Simulation summary

ZnMnCr4S8 (F-43m) | r²SCAN | electric field gradient (EFG) Vzz at zinc nuclei 0.00 ×10²¹ V/m² | electric field gradient (EFG) Vzz at manganese nuclei 0.00 ×10²¹ V/m² | electric field gradient (EFG) Vzz at chromium nuclei -0.89 ×10²¹ V/m² | quadrupole asymmetry parameter for chromium 0.00 | magnitude of CQ(Cr) 3.23 MHz | highest ν_NQR(Cr) 1.62 MHz